First-principles data

DFT (r2SCAN) run on In-substituted wurtzite AlN (25% of all cation sites) with neighboring c-plane cation layers filled one by one, stress-free, Al36In12N48 cell (remark: the same calculation in r2SCAN+rVV10 missed its lab check) finished: electronic dielectric constant in the basal plane = 4.81, ε_∞,∥ = 5.11
DFT (r2SCAN) run on amorphous 2:1:2 indium-gallium-zinc oxide, Zn atom (bonded to 4 O; 2.46 Å from the defect) at interstitial H (charge +1; as a hydroxyl; nearest metals Zn at 2.5 Å, Zn at 2.5 Å, Zn at 2.5 Å, In at 2.6 Å and In at 2.7 Å) (remark: not checked against measurements; a learned potential made the glass; the structure isn't a minimum in HSE06; without the cell's charged background, about 0.2 eV higher per unit of positive charge; with the core hole its sign may differ) finished: initial-state Zn 1s core-level binding energy shift relative to the Zn average in the defect-free film = 0.20 eV, initial-state Zn 1s core-level shift (CLS) from the same atom's binding energy in the pristine structure = -0.14 eV
PBE0-D3(BJ)//ωB97X-D3(BJ) run on gas-phase dissociative ionization e⁻ + SiH2(OMe) → SiH(OMe)⁺ + H + 2 e⁻ (remark: not checked against measurements) finished: thermochemical threshold E_th(0 K) = 10.68 eV
hybrid DFT (HSE06) run on bixbyite In2O3, (V_In + Ti_In) complex, charge -1, spin 1/2, on the In site with 6 O at a mean 2.18 Å and the In site with 6 O at a mean 2.19 Å, about C1 symmetry, nucleus: In with 6 O at 2.11 to 2.23 Å, 2.23 Å from the atom with the most spin (remark: this charge is never the stable one; the isotropic part lacks core polarization) finished: ¹¹⁵In HFC tensor principal value closest to zero = -142 MHz, A(¹¹⁵In) principal value (second largest in magnitude) = -143 MHz, largest-magnitude principal component of the indium-115 hyperfine interaction = -143 MHz
rev-vdW-DF2 run on Pd_2 on 2D hexagonal BN (monolayer), lowest form found, unreacted with the surface (remark: the same calculation in r2SCAN+rVV10 missed its lab check) finished: E_b/n relative to isolated adatoms (positive = attractive) = 0.24 eV, energy cost of splitting off one atom as an isolated adatom = 0.48 eV, energy per metal atom referenced to the bulk phase of the metal = 2.66 eV, per-atom atomisation energy of the adsorbed cluster into gas-phase atoms, leaving the clean slab = 1.37 eV
DFT (PBEsol) run on zinc blende GeSi, Zr_Ge defect, ordered model, neutral, Zr relaxed off the site (remark: from a small supercell, whose images affect the defect strongly) finished: distance r(Zr–Si) to the 3 nearest Si atoms adjacent to Zr or to its site before relaxation = 2.54 Å, longitudinal force constant between Zr and each of the 3 nearest Si atoms neighboring it or its starting site = 9.1 eV/Å², interatomic distance between Zr and the 4th nearest of the silicon atoms neighboring it or its starting position = 2.85 Å, Zr–Si stretching force constant for the 4th nearest Si among the neighbors of Zr and of its initial site = 2.9 eV/Å², distance r(Zr–Ge) to the 3 nearest Ge atoms adjacent to Zr or to its site before relaxation = 3.13 Å, longitudinal force constant between Zr and each of the 3 nearest Ge atoms neighboring it or its starting site = 1.1 eV/Å²
DFT (r2SCAN) run on amorphous In-Ga-Zn oxide (In:Ga:Zn = 1:1:4), O atom (bonded to 1 In, 1 Ga and 2 Zn; 3.20 Å from the defect) at an O vacancy holding one H (charge +1; as H on metal; the missing O was bonded to 1 In, 1 Ga and 1 Zn; nearest metals In at 1.8 Å, Zn at 2.5 Å, Ga at 2.6 Å, In at 3.2 Å and Zn at 3.4 Å) (remark: such values missed their lab check; a learned potential made the glass) finished: ¹⁷O quadrupolar coupling constant C_Q = 2.15 MHz, asymmetry η_Q of the quadrupole coupling tensor = 0.74
r2SCAN on r2SCAN+rVV10 geometries run on Si3N4(0001) (β phase, NH2: 6.0 nm⁻², NH: 6.0 nm⁻²), Hf atom (in C6H18HfN3; bonded to 3 N, and to 2 N of the surface) of the adsorbed product of the step N-Hf(NEtMe)3* + NH3 → N-Hf(NH2)(NEtMe)2* + HNEtMe (earlier: Hf(NEtMe)4 binds at N-H and loses NEtMe as HNEtMe), coverage 0.67 per nm² (remark: the product may have lower forms) finished: ground-state Bader charge of Hf = 2.41 e, Bader charge of Hf with the core hole (hole charge included) = 2.41 e, increase in the adsorbate's Bader electron population with the core hole (an overestimate of the charge transfer) = 0.34
HSE06-D3//r2SCAN+rVV10 run on AsH3/fluorinated m-HfO2(-111) (18.3 F nm⁻²), coverage 0.76 per nm², intact (remark: not checked against measurements; the surface is metastable, as it has a lower form; a bond of the surface opens) finished: E_slab+ads − E_slab − E_ads,free = -0.68 eV
DFT (LDA) run on polar orthorhombic (Pca2_1) Hf0.5Zr0.5O2, Y on 3.12% of cation sites, Gd on 3.12% of cation sites, compensating O vacancies on 1.56% of O sites, stress-free, one quasi-random Hf15Zr15YGdO63 cell finished: direction-averaged clamped-strain static permittivity = 22.9, static dielectric constant along the long a axis at fixed strain = 20.0, static dielectric tensor component ε_22 at constant strain = 24.4, clamped static relative permittivity along the polar axis c = 24.3
a collision-limit estimate on r2SCAN-D4//PBE0-D3(BJ) run on gas-phase reaction TaHCl4 → TaCl4 + H (remark: not checked against measurements) finished: log10 of the upper-bound first-order rate constant (s⁻¹) in the high-pressure limit at 200 °C = -10.5, log10 of the upper-bound first-order rate constant (s⁻¹) in the high-pressure limit at 300 °C = -5.8, log10 of the upper-bound first-order rate constant (s⁻¹) in the high-pressure limit at 400 °C = -2.5
harmonic transition-state theory on optB88-vdW//rev-vdW-DF2 run on reaction Al(CH3)3* → Al(CH3)2* + CH3* on Al-terminated RuAl(100) precovered with 2.8 CH3 per nm², 1.07 nm² cell (remark: the same calculation in rev-vdW-DF2 missed its lab check on clean surfaces' barriers; may be too fast, as any rise to the separated fragments isn't counted) finished: log10 of the forward rate constant in s⁻¹ at 200 °C = 3.5, log10 of the forward rate constant in s⁻¹ at 300 °C = 5.2, log10 of the forward rate constant in s⁻¹ at 400 °C = 6.5, log10 γ (reaction probability per gas-phase collision with the surface, no blocking by the layer, 300 °C) = -0.5
r2SCAN+rVV10//rev-vdW-DF2 run on fragmentation of cyclo[C(CH2CH3)(SiI3)CHCHCHCH] into ethylcyclopentadienyl and SiI3 (all species adsorbed) on the Ru/Si-terminated (110) plane of RuSi in its CsCl-type phase (remark: not checked against measurements) finished: ΔE of reaction with adsorbates at infinite separation = -2.02 eV
r2SCAN on r2SCAN+rVV10 geometries run on Si(100)-(2×1), with one H on each dimer atom, adsorbed product of the step Si-H* + Hf(NEtMe)4 → Si-NEtMe* + HfH(NEtMe)3, coverage 0.85 per nm² (remark: the product may have lower forms) finished: E_vac(with adsorbate) − E_vac(without adsorbate) = -0.30 eV
rev-vdW-DF2 run on splitting of chemisorbed CH2C(CH)N into adsorbed CH2CCH and a nitrogen adatom on Al-terminated θ-CuAl2(001) (remark: not checked against measurements; the surface itself rearranges) finished: ΔE of reaction with adsorbates at infinite separation = -0.63 eV
harmonic transition-state theory on optB88-vdW//rev-vdW-DF2 run on the reaction RhO(EtCp)* → Rh(EtCp)* + O* on Rh(211) (remark: the same calculation in rev-vdW-DF2 missed its lab check on barriers; the barrier may be far too high, as the path may not begin at the reactant's lowest pose) finished: log10 of the reverse reaction rate per site in s⁻¹ at unit coverages and 300 °C = 7.9